DFT results

bare (110) face of tungsten, reaction Zr(NMe2)4 → C8H23N4Zr* + H* (by C-H scission; Zr(NMe2)4 = tetrakis(dimethylamido)zirconium) at a full inhibitor layer of aniline (bound by aniline → C6H6N* + ½ H2; 2.0 per nm²), 1.48 nm² slab cell, gas phase at 10 Pa by transition-state theory on rev-vdW-DF2//r²SCAN+rVV10 (remark: not checked against measurements; its electronic state is in doubt; with estimated vibrations) -> Arrhenius activation energy of the reaction from the adsorbed state (250 °C) 0.35 eV, log10 of the rate constant of the reaction from the adsorbed state in s⁻¹ (250 °C) 4.6
bare (110) face of molybdenum, reaction [CH3O3S]* + Mo(CO)6 → [CH3O3S]Mo(CO)5* + CO at a full inhibitor layer of methanesulfonic acid (bound by MeSO3H → CH3SO3* + ½ H2; 5.9 per nm²), less one molecule per cell,, 1.54 nm² slab cell, gas phase at 10 Pa by transition-state theory on rev-vdW-DF2//r²SCAN+rVV10 (remark: not checked against measurements; the reference layer relaxed to a lower form; with estimated vibrations) -> Arrhenius activation energy of the reaction from the adsorbed state (250 °C) 1.05 eV, log10 of the rate constant of the reaction from the adsorbed state in s⁻¹ (250 °C) -1.2, log10 of the reverse rate constant in s⁻¹ (250 °C) 8.6, log10 of the reaction probability per collision (250 °C) -15.0
a-SiO2 slab with 4.1 surface OH per nm², reaction [C2H3O2]* + Hf(NMe2)4 → NMe2* + [C2H3O2]Hf(NMe2)3 (Hf(NMe2)4 = tetrakis(dimethylamido)hafnium) at a full inhibitor layer of acetic acid (bound by AcOH + OH* → C2H3O2* + H2O; 3.4 per nm²), 1.45 nm² slab cell, gas phase at 10 Pa by transition-state theory on r²SCAN+rVV10 (remark: not checked against measurements; from a constrained structure, not a true saddle; one patch of a glass that a learned potential made; the slab has a lower form; with estimated vibrations) -> Arrhenius activation energy of the reaction from the adsorbed state (250 °C) 0.16 eV, log10 of the prefactor of the reaction from the adsorbed state in s⁻¹ (250 °C) 13.1, log10 of the rate constant of the reaction from the adsorbed state in s⁻¹ (250 °C) 11.5, log10 of the reverse rate constant in s⁻¹ (250 °C) 4.9, log10 of the reaction probability per collision (250 °C) -1.4
bare (0001) face of ruthenium, reaction Ru(tmm)(CO)3 → C7H5O3Ru* + H* (by C-H scission; Ru(tmm)(CO)3 = tricarbonyl(trimethylenemethane)ruthenium) at a full inhibitor layer of CF3COOH (bound by CF3COOH → C2O2F3* + ½ H2; 6.3 per nm²), less one molecule per cell,, 1.57 nm² slab cell, gas phase at 10 Pa by transition-state theory on r²SCAN+rVV10 (remark: not checked against measurements; from a constrained structure, not a true saddle; the inhibitors move aside, over an unknown barrier; the top may be a constrained point on the way into the layer; with estimated vibrations) -> Arrhenius activation energy of the reaction from the adsorbed state (250 °C) 1.96 eV, log10 of the prefactor of the reaction from the adsorbed state in s⁻¹ (250 °C) 12.1, log10 of the rate constant of the reaction from the adsorbed state in s⁻¹ (250 °C) -6.8, log10 of the reverse rate constant in s⁻¹ (250 °C) -4.7, log10 of the reaction probability per collision (250 °C) -22.0
amorphous Si3N4 surface with 4.3 NH2 nm⁻² and 4.3 NH nm⁻², reaction [C2H3O2]* + Mo(MeCp)(CO)2(NO) → [C2H3O2]Mo(MeCp)(CO)(NO)* + CO (Mo(MeCp)(CO)2(NO) = dicarbonyl(methylcyclopentadienyl)(nitrosyl)molybdenum) at a full inhibitor layer of acetic acid (bound by AcOH + NH2* → C2H3O2* + NH3; 4.3 per nm²), less one molecule per cell,, 1.16 nm² slab cell, gas phase at 10 Pa by transition-state theory on ωB97M-V//r²SCAN+rVV10 (remark: not checked against measurements; its edge-sharing tetrahedra may be unusually reactive; one patch of a glass that a learned potential made; the slab has a lower form; with estimated vibrations) -> Arrhenius activation energy of the reaction from the adsorbed state (250 °C) 1.58 eV, log10 of the rate constant of the reaction from the adsorbed state in s⁻¹ (250 °C) -2.3, log10 of the reverse rate constant in s⁻¹ (250 °C) 5.9, Arrhenius activation energy of desorption of the gaseous product (250 °C) 0.20 eV, log10 of the rate constant of desorption of the gaseous product in s⁻¹ (250 °C) 11.9, log10 of the reaction probability per collision (250 °C) -11.9
bare (111) face of copper, reaction RuO4 → RuO3* + O* at a full inhibitor layer of pyridine (bound by pyridine → C5H4N* + ½ H2; 4.7 per nm²), less one molecule per cell,, 1.48 nm² slab cell, gas phase at 10 Pa by transition-state theory on rev-vdW-DF2//r²SCAN+rVV10 (remark: not checked against measurements; with estimated vibrations) -> Arrhenius activation energy of the reaction from the adsorbed state (250 °C) 0.52 eV, log10 of the rate constant of the reaction from the adsorbed state in s⁻¹ (250 °C) 8.2, log10 of the reverse rate constant in s⁻¹ (250 °C) 11.1, log10 of the forward rate per site in s⁻¹, ignoring the reverse reaction (250 °C) 4.3
a-Al2O3 slab with 7.2 surface OH per nm², reaction Ru(tmm)(CO)3 → Ru(tmm)(CO)2* + CO (Ru(tmm)(CO)3 = tricarbonyl(trimethylenemethane)ruthenium), 1.11 nm² slab cell, gas phase at 10 Pa by transition-state theory on ωB97M-V//r²SCAN+rVV10 (remark: r2SCAN+rVV10 missed its lab check on sticking probabilities; a lower path may exist; one patch of a glass that a learned potential made; the slab has a lower form) -> Arrhenius activation energy of the reaction from the adsorbed state (250 °C) 1.49 eV, log10 of the rate constant of the reaction from the adsorbed state in s⁻¹ (250 °C) -1.1, log10 of the reverse rate constant in s⁻¹ (250 °C) 6.1, log10 of the reaction probability per collision (250 °C) -11.9
clean (100)-oriented TiN surface, reaction Ru(PhEt)(Et-chd) → Ru(PhEt)* + Et-chd* (Ru(PhEt)(Et-chd) = (1-ethyl-1,4-cyclohexadiene)(ethylbenzene)ruthenium) at a full inhibitor layer of pyridine (bound by pyridine → C5H4N* + ½ H2; 4.5 per nm²), less one molecule per cell,, 1.78 nm² slab cell, gas phase at 10 Pa by transition-state theory on r²SCAN+rVV10 (remark: not checked against measurements; from a constrained structure, not a true saddle; its electronic state is in doubt; with estimated vibrations) -> Arrhenius activation energy of the reaction from the adsorbed state (250 °C) 4.40 eV, log10 of the prefactor of the reaction from the adsorbed state in s⁻¹ (250 °C) 13.9, log10 of the rate constant of the reaction from the adsorbed state in s⁻¹ (250 °C) -28.5
a-HfO2 slab with 6.7 surface OH per nm², reaction OH* + ethanedithiol → C2H5S2* + H2O (ethanedithiol = 1,2-ethanedithiol), 1.19 nm² slab cell, gas phase at 10 Pa by transition-state theory on optB88-vdW//r²SCAN+rVV10 (remark: r2SCAN+rVV10 missed its lab check on sticking probabilities; a lower path may exist; one patch of a glass that a learned potential made) -> Arrhenius activation energy of the reaction from the adsorbed state (250 °C) 0.54 eV, log10 of the rate constant of the reaction from the adsorbed state in s⁻¹ (250 °C) 7.3, log10 of the reaction probability per collision (250 °C) -0.5
bare (111) face of platinum, reaction HfCl4 → HfCl3* + Cl* at a full inhibitor layer of 3-hexyne (bound by hexyne → C6H9* + ½ H2; 3.0 per nm²), less one molecule per cell,, 1.67 nm² slab cell, gas phase at 10 Pa by transition-state theory on r²SCAN+rVV10 (remark: not checked against measurements; with estimated vibrations) -> Arrhenius activation energy of the reaction from the adsorbed state (250 °C) 0.52 eV, log10 of the prefactor of the reaction from the adsorbed state in s⁻¹ (250 °C) 13.1, log10 of the rate constant of the reaction from the adsorbed state in s⁻¹ (250 °C) 8.1, log10 of the reverse rate constant in s⁻¹ (250 °C) 11.2, log10 of the forward rate per site in s⁻¹, ignoring the reverse reaction (250 °C) 4.1
Si(110), with one H on each top Si atom, reaction aniline → NHPh* + H* (by N-H scission, opening one of the surface's Si-Si bonds), 1.25 nm² cell, gas at 10 Pa by transition-state theory on rev-vdW-DF2//r²SCAN+rVV10 (remark: this method missed its lab check on sticking probabilities) -> Arrhenius activation energy of the reaction from the adsorbed state (250 °C) 1.38 eV, log10 of the rate constant of the reaction from the adsorbed state in s⁻¹ (250 °C) -1.9, log10 of the reverse rate constant in s⁻¹ (250 °C) 2.0, log10 of the forward rate per site in s⁻¹, ignoring the reverse reaction (250 °C) -10.5
bare (0001) face of cobalt, reaction Hacac → C5H7O2* + H* (by C-H scission; Hacac = acetylacetone (enol)), 0.84 nm² slab cell, gas phase at 10 Pa by transition-state theory on rev-vdW-DF2//r²SCAN+rVV10 (remark: this method missed its lab check on sticking probabilities) -> Arrhenius activation energy of the reaction from the adsorbed state (250 °C) 0.20 eV, log10 of the rate constant of the reaction from the adsorbed state in s⁻¹ (250 °C) 10.4, log10 of the reverse rate constant in s⁻¹ (250 °C) 7.0, log10 of the reaction probability per collision (250 °C) -0.1